{"formula": "amorphous SiO2 with 1.4 free OH per nm²", "case": "etch step (*O)2SiF2 + HF(g) + HF(g) → (*O)SiF3 + *OH + HF(g) (HF breaking the Si-O back bond, with a second HF as the proton's relay; once the site has reacted with 1 HF), at the Si that starts bonded to F at 1.58, F at 1.58, O at 1.59 and O at 1.60 Å, whose 1.60 Å bond breaks, 1.45 nm² cell", "xc": "HSE06-D3(BJ)//r2SCAN+rVV10", "remark": "r2SCAN+rVV10 missed its lab check on barriers; one patch of a glass that a learned potential made; one site of one small amorphous model; the surface is metastable, as it has a lower form", "TS energy relative to isolated reactants [eV]": -0.12, "activation energy of the reverse reaction starting from the adsorbed products [eV]": 0.67}
{"formula": "bare Ru(0001) surface", "case": "reaction [C4H9S]* + HfCp2Cl2 → Cl* + [C4H9S]Hf(C5H5)2Cl (HfCp2Cl2 = dichlorobis(cyclopentadienyl)hafnium) at a full inhibitor layer of butanethiol (bound by BuSH → C4H9S* + ½ H2; 5.7 per nm²), less one molecule per cell,, lateral cell area: 1.57 nm²", "xc": "r2SCAN+rVV10", "remark": "not checked against measurements; a higher saddle may lie on the way; from a constrained structure, not a true saddle", "ETS relative to the separated reactants [eV]": 2.59, "transition-state energy relative to the adsorbed state [eV]": 3.19}
{"formula": "a-Si3N4 surface bearing 4.3 NH2 groups and 4.3 NH groups per nm²", "case": "reaction N-H* + Ru(EtCp)2 → N-Ru(EtCp)* + EtCpH (Ru(EtCp)2 = bis(ethylcyclopentadienyl)ruthenium) at a full inhibitor layer of benzoic acid (bound by PhCOOH + NH2* → C7H5O2* + NH3; 4.3 per nm²), lateral cell area: 1.16 nm²", "xc": "HSE06-D3(BJ)//r2SCAN+rVV10", "remark": "not checked against measurements; from a constrained structure, not a true saddle; its edge-sharing tetrahedra may be unusually reactive; one patch of a glass that a learned potential made; the slab has a lower form", "ETS relative to the separated reactants [eV]": 9.60, "transition-state energy relative to the adsorbed state [eV]": 10.35, "transition-state destabilization by the inhibitor (positive if raised), inhibited minus uninhibited surface at their respective best sites [eV]": 7.92}